Simulation summary

With r2SCAN+rVV10, we obtain for Ag2GaSe3 in Cc a rigidity modulus of 9 GPa and an elastic modulus of 26 GPa. Calculations on LiNb8O14 in Pmc2_1 with r²SCAN yield a ρ_calc of 5.72 g/cm³, a ΔE vs. competing phases of 40 meV atom⁻¹, a cohesion energy of 6.67 eV/atom and a DOS at the Fermi level of 0.13 per eV per atom. Calculations on the (30-1) surface of Sb3Te2Se2 in C2/m with r2SCAN+rVV10 yield a surface energy per unit area of 0.23 J m-2. Calculations on a dilute Ge dopant in NbFeSi2 in Pbam with r²SCAN yield an enthalpy of solution of Ge of 0.33 eV, a Ge solution enthalpy at saturation of 0.33 eV and a Ge impurity relaxation volume Ω_rel of 3.0 Å^3. With DD-RSH-CAM, as a correction to r2SCAN+rVV10, we obtain for the (01-12) facet of CdSnF6 in R-3 a DD-RSH-CAM ionization potential of 14.39 eV and an electron affinity (EA) from the DD-RSH-CAM hybrid functional of 4.17 eV. With the study of a defect (r2SCAN, against HSE06's band edges), we obtain for interstitial C in Ag3Ge5P6 in I-43m a defect formation energy at mid-gap under the most favorable growth conditions of 3.72 eV and a formation energy of the interstitial with the Fermi level at midgap, referenced to the pure element of 3.72 eV. With r²SCAN, we obtain for YPd2Zn9 in I4_1/amd a magnetic moment per atom of 0.00 μB/atom. With the study of doping limits (r2SCAN+rVV10, against HSE06's band edges), we obtain for CuBe2GaTe4 in I-4 a VBM-referenced Fermi energy at the hole-doping limit of 0.02 eV, an upper limit of the Fermi level under n-type doping, measured down from the CBM of 0.63 eV and a higher of the two doping limits, each measured into the gap from its band edge of 0.63 eV. With r²SCAN, we obtain for interstitial O in Ti3Cu2 in I4/mmm an interstitial oxygen binding energy of 5.95 eV, an effective volume of one added oxygen atom of 3.0 Å^3 and a change in the cell's net magnetic moment due to a single oxygen interstitial of 0.00 Bohr magnetons. Calculations on the (111) surface of Na15Pb4 in I-43d with r²SCAN yield a surface energy per unit area of 0.36 J m-2. Calculations on In2SbP in I-42d with the study of doping limits (r2SCAN+rVV10, against HSE06's band edges) yield an upper limit of the Fermi level under n-type doping, measured down from the CBM of -0.77 eV and a VBM-referenced Fermi energy at the hole-doping limit of -0.62 eV. Calculations on the (10-1) surface of Mg2NbN3 in P21/c with r²SCAN yield a surface energy per unit area of 1.20 J m-2. Calculations on Ag2S3 in Fdd2 with G0W0 with spin-orbit coupling yield a theoretical E_gap of 2.03 eV. Calculations on CsCaFe4P4 in P4/mmm with r²SCAN yield a maximum local moment m_max of 2.22 Bohr magnetons, a net magnetization of 0.00 T, a Fermi-level spin polarization magnitude of 0.00 % and an energy gain of the FM state over the most stable alternative spin configuration of -110 meV per magnetic atom. Calculations on Ag2HgGeTe4 in I-4 with a search for surface states (r2SCAN+rVV10) (remark: a learned potential puts a cut that couldn't be used 0.07 J/m² lower; a narrow gap among heavy atoms, without spin-orbit coupling) yield a theoretical extent of unoccupied surface states into the band gap of 0.00 eV, a theoretical band gap narrowing due to occupied surface states of 0.00 eV and a theoretical total in-gap energy width of surface states of 0.00 eV. Calculations on the (001) surface of MgAg4In in C2/m with r²SCAN (remark: on the MgAg2 side of (001), nearest to Ag and Mg) yield an Ea(H2(g) dissociative adsorption, r2SCAN) of 0.968 eV and a r2SCAN transition-state energy for H2 dissociation of 0.97 eV. With r2SCANh, we obtain for MgCdSn2(SO4)6 in R3 a volume of 13.7 Å³ per atom. With r²SCAN, we obtain for the (312) facet of Ni4CuZn3 in I4/mmm (spin-unpolarized) a surface energy per unit area of 2.03 J m-2. Calculations on H_i in LiSrYS3 in Pnma with r2SCAN, against HSE06's band edges yield a donor transition level below the conduction band minimum of 0.53 eV, an acceptor ionisation energy (EA − EV) of 2.38 eV, a trap depth of the deepest defect level, relative to the nearest band edge of 0.53 eV and a formation energy of H_i⁺ at the VBM of -0.41 eV. Calculations on Cd4ZnTe5 in R3m with r2SCAN+rVV10 yield a formation energy from the elements of -0.51 eV/atom. Calculations on Ti3B3N in Cmcm (compare: mixture) with LDA yield a LDA equilibrium volume of 9.03 Å³ per atom and a LDA formation energy of -1.371 eV/atom. Calculations on Al_Si in Cd2SnSiP4 in I-4 with the study of a defect (r2SCAN, against HSE06's band edges) yield a defect formation energy at mid-gap under the most favorable growth conditions of 0.20 eV and an E_form (lowest-energy defect site, midgap EF, growth conditions favouring the defect) of 0.20 eV. With r²SCAN, we obtain for Zr5Ge2C3 in R-3m a volume of 15.9 Å³ per atom. With r2SCAN+U ΔSCF, scaled to measurement, we obtain for Sr3Ga3Ge2SbO14 in P321 an estimated position of the lowest-energy 4f–5d absorption of trivalent cerium of 3.59 eV. Calculations on AgCdInSe3 in C2221 with HSE yield a theoretical smallest direct band-gap energy Eg,dir of 1.07 eV and a theoretical band gap in the presence of spin-orbit coupling of 0.99 eV. With Boltzmann equation in r2SCAN+rVV10, we obtain for ZrPdSn in F-43m (temperature: 300) an average lattice thermal conductivity at 300 K from the Boltzmann transport equation with r2SCAN of 15.91 W m⁻¹ K⁻¹, a lattice thermal conductivity along the least conductive direction at 300 K (BTE, r2SCAN) of 15.91 W m⁻¹ K⁻¹, a r2SCAN Boltzmann-transport lattice thermal conductivity anisotropy (highest/lowest direction) at 300 K of 1.00, a r2SCAN Boltzmann-equation mean phonon linewidth relative to frequency at 300 K of 0.39 % and a wave-like tunneling fraction of the lattice thermal conductivity at 300 K from the Boltzmann transport equation with r2SCAN of 0.33 %. With r²SCAN, we obtain for Zn2GeSiN4 in Pmn2_1 a ρ_calc of 5.54 g/cm³, a ΔE vs. competing phases of 40 meV atom⁻¹ and a cohesion energy of 4.44 eV/atom. Calculations on Pd14Ru2CTe16 in Amm2 (spin-unpolarized) with r²SCAN yield a volume of 21.4 Å³ per atom. Calculations on the (110) facet of inverse trirutile Cr2WO6 (against: TiO2) with band alignment (HSE06, as a correction to r2SCAN+rVV10) yield a conduction-band discontinuity ΔEc with respect to rutile TiO2 (HSE06) of -0.21 eV, a hole barrier Φh from rutile TiO2 at the HSE06 level of -0.38 eV and a HSE06 minimum band offset relative to rutile TiO2 of -0.38 eV. Calculations on Ag2SiS3 in Cmc2_1 with r2SCAN+rVV10 yield a magnetic moment per atom of 0.00 μB/atom. Calculations on LaY3Bi8Ta4O28 in P2/m with r2SCANh yield a formation energy from the elements of -2.45 eV/atom. With r2SCAN+U, we obtain for the (311) facet of spinel Ni2GeO4 a surface energy per unit area of 1.84 J m-2.